- Ge2O6Sn (space group P4_2/mnm, #136): r²SCAN compression modulus 234 GPa
- Sc3VO6 (scandium vanadium oxide) (space group R-3, #148): r2SCAN+U+rVV10 (remark: the magnetic order is undecided) magnetic moment 0.2 μB/atom